Simulation summary

1. Cl-covered Si(001)-2×1, reaction PH3(g) + Cl* → PH2* + HCl(g) (exchange with a surface group; the two bonds swap partners) at a surface Ge atom next to Si, 2.36 nm² cell: transition-state theory on ωB97M-V//r2SCAN+rVV10 with a CCSD(T) cluster correction (remark: not checked against measurements) log10(rate/s⁻¹) per free site from the gas at 1 Torr, 400 °C -2.9, log10(rate/s⁻¹) per free site from the gas at 1 Torr, 600 °C -1.7, log10(rate/s⁻¹) per free site from the gas at 1 Torr, 800 °C -0.9, log10(rate/s⁻¹) per free site from the gas at 1 Torr, 1000 °C -0.3
2. α-cristobalite SiO$_2$(101) terminated by 4.9 non-geminal single silanol groups per nm², reaction O-Hf(C5H5)(NMe2)2* + H → O-Hf(C5H5)(NMe2)(NMeCH2)* + H2 (hydrogen abstraction by a radical; following O-H* + HfCp(NMe2)3 → O-Hf(C5H5)(NMe2)2* + HNMe2; the grafted Hf is bonded to one O of the surface), 1.63 nm² cell: transition-state theory on ωB97M-V//r2SCAN+rVV10 (remark: not checked against measurements) log10(rate/s⁻¹) per free site from the gas at 1 Torr, 100 °C 3.0, log10(rate/s⁻¹) per free site from the gas at 1 Torr, 200 °C 3.5, log10(rate/s⁻¹) per free site from the gas at 1 Torr, 300 °C 3.9, log10(rate/s⁻¹) per free site from the gas at 1 Torr, 400 °C 4.1
3. chlorine-passivated Si(100)-2×1 surface with one chlorine atom on each dimer atom, etch step (*Si)2(*SiCl)SiCl + H2O(g) → (*Si)2SiCl(OH) + *SiHCl (H2O breaking the Si-Si dimer bond), 1.18 nm² cell: transition-state theory on RPBE//r2SCAN+rVV10 (remark: r2SCAN+rVV10 missed its lab check on barriers) log10(r/s⁻¹) for barrier crossing per vacant site from the gas at 1 Torr and 25 °C -30.3, log10(r/s⁻¹) for barrier crossing per vacant site from the gas at 1 Torr and 250 °C -16.4, log10(r/s⁻¹) for barrier crossing per vacant site from the gas at 1 Torr and 600 °C -8.8
4. otherwise H-covered Si(001)-2×1, with one C atom just under the site, reaction SiH2Cl2(g) → SiH2Cl* + Cl* (dissociative adsorption) at the two atoms of one dimer (bare Si and bare Si), 2.36 nm² cell: transition-state theory on HSE06-D3(BJ)//r2SCAN+rVV10 (remark: r2SCAN+rVV10 missed its lab check on barriers) log10(rate/s⁻¹) per free site from the gas at 1 Torr, 600 °C 4.3, log10(rate/s⁻¹) per free site from the gas at 1 Torr, 800 °C 3.8, log10(rate/s⁻¹) per free site from the gas at 1 Torr, 1000 °C 3.5
5. NH$_2$/NH-terminated a-Si$_3$N$_4$ (4.3 NH$_2$ nm⁻², 4.3 NH nm⁻²), etch step (*N)2SiF2 + HCl(g) → (*N)SiClF2 + *NH (HCl breaking the Si-N back bond; once the site has reacted with 1 HF), at the Si that starts bonded to F at 1.59, F at 1.61, N at 1.73 and N at 1.75 Å, whose 1.73 Å bond breaks, 1.16 nm² cell: transition-state theory on r2SCAN+rVV10 (remark: this method missed its lab check on barriers; its edge-sharing tetrahedra may be unusually reactive; one patch of a glass that a learned potential made; one site of one small amorphous model; the surface is metastable, as it has a lower form) log10(r/s⁻¹) for barrier crossing per vacant site from the gas at 1 Torr and 25 °C -14.9, log10(r/s⁻¹) for barrier crossing per vacant site from the gas at 1 Torr and 250 °C -7.7, log10(r/s⁻¹) for barrier crossing per vacant site from the gas at 1 Torr and 600 °C -3.8, log base 10 of the per-second reaction rate constant of the adsorbed species at 25 °C -11.2, log base 10 of the per-second reaction rate constant of the adsorbed species at 250 °C -1.5, log base 10 of the per-second reaction rate constant of the adsorbed species at 600 °C 3.6
6. clean adatom-covered Ge(111)-(2×2) surface, reaction SiH3CH3(g) → SiH2CH3* + H* (dissociative adsorption; SiH2CH3 goes to the Ge rest atom and H to the Ge adatom) at an adatom and the nearest rest atom (bare Ge and bare Ge), 1.66 nm² cell: transition-state theory on RPBE//r2SCAN+rVV10 (remark: r2SCAN+rVV10 missed its lab check on barriers; a lower path may exist) log10(rate/s⁻¹) per free site from the gas at 1 Torr, 300 °C -8.7, log10(rate/s⁻¹) per free site from the gas at 1 Torr, 400 °C -7.1, log10(rate/s⁻¹) per free site from the gas at 1 Torr, 500 °C -6.0
7. uncovered (110) surface of TiO$_2$ in the rutile structure, etch step Cl2(g) → Cl (on 1 O) + Cl (on 1 Ti) (Cl2 breaking its Cl-Cl bond), 1.15 nm² cell: transition-state theory on ωB97M-V//r2SCAN+rVV10 (remark: not checked against measurements; sensitive to the slab's thickness) log10(rate/s⁻¹) per free site, from the gas at 1 Torr and 25 °C -9.1, log10(rate/s⁻¹) per free site, from the gas at 1 Torr and 250 °C -4.4, log10(rate/s⁻¹) per free site, from the gas at 1 Torr and 600 °C -1.8, log10 of the kinetic constant in s⁻¹ for the adsorbed molecule passing over the barrier at 25 °C -8.3, log10 of the kinetic constant in s⁻¹ for the adsorbed molecule passing over the barrier at 250 °C 0.2, log10 of the kinetic constant in s⁻¹ for the adsorbed molecule passing over the barrier at 600 °C 4.8
8. hydrogen-covered Si(001)-(2×1) surface, apart from the reaction site, with one tin atom in the nearest equivalent top-layer site that has no bond to the reaction site, reaction SiH2Cl2(g) → SiH2Cl* + Cl* (dissociative adsorption) at the two atoms of one dimer (bare Si and bare Si), 2.36 nm² cell: transition-state theory on rev-vdW-DF2//r2SCAN+rVV10 (remark: r2SCAN+rVV10 missed its lab check on barriers) log10(rate/s⁻¹) per free site from the gas at 1 Torr, 400 °C 3.0, log10(rate/s⁻¹) per free site from the gas at 1 Torr, 600 °C 2.6, log10(rate/s⁻¹) per free site from the gas at 1 Torr, 800 °C 2.5, log10(rate/s⁻¹) per free site from the gas at 1 Torr, 1000 °C 2.4, log10[k(400 °C)/s⁻¹], starting from the adsorbed state 11.3, log10[k(600 °C)/s⁻¹], starting from the adsorbed state 11.4